DFT results

Q: What does PBEsol (partly with r2SCAN force constants) + T-matrix and Boltzmann transport give for Zr on C's site in 3C-SiC [F-43m] (charge +2, Zr relaxed off the site, like an interstitial beside a vacancy, no free-carrier scattering, 1e20 defects/cm³, 300 K, relaxation-time approximation) (remark: the same calculation in r2SCAN missed its lab check on dopants that give free carriers; the defect's scattering is probably a little low; may not be converged in the phonon mesh; from a small supercell, whose images affect the defect strongly)?
A: The frequency at which the cumulative κL reaches 50% of its total is 1.8 THz and the phonon MFP Λ at κ_cum/κL = 50% is 2800 nm.